First-principles data

We ran r2SCAN+rVV10//rev-vdW-DF2 on the reaction Ir(CH2CHCHCH2)(Cp)* → Ir(CH2CHCCH2)(Cp)* + H* on Ir(111) precovered with 5.6 NH per nm² (1.61 nm² cell) (remark: the same calculation in rev-vdW-DF2 missed its lab check on clean surfaces' barriers; the layer rearranges into a lower form than its reference; the layer has a lower arrangement that the search missed; counts from the reactant's rearranged layer; the top may be too high, as its layer is in a higher form than the reactant's; the search may have missed a lower arrangement of the layer) and found that its E_TS − E_IS, with the adsorbed reactant as initial state is 0.97 eV.

We ran ωB97M(2) with measured sublimation enthalpies and rev-vdW-DF2's formation energy of the solid on the reaction 3 MoF6(g) + 7 SiH3CH3(g) → Mo3Si(s) + 6 SiF3CH3(g) + 21/2 H2(g) + CH3(g) (remark: the same calculation in ωB97M-V missed its lab check) and found that its 298 K reaction enthalpy is -25.39 eV.